DFT results

With r²SCAN+rVV10 shifted to the HSE06 gap, we obtain for BSe in P$\bar{3}$m1, No. 164 a long-wavelength index of refraction of 2.57, an optical dielectric constant of 6.61, a refractive index at 589 nm of 2.69, an optical birefringence (λ → ∞) of 0.456, a refractive-index anisotropy at 589 nm of 0.513 and an Abbe number (ν$_{d}$) of 19.

With r²SCAN+U, we obtain for CeCrZrO6 in P42nm a 4d orbital population per Zr atom (occupied states) of 1.7, an occupied Zr 4d band centre relative to the VBM of -3.35 eV, a 2p orbital population per O atom (occupied states) of 4.8 and an occupied O 2p band centre relative to the VBM of -2.50 eV.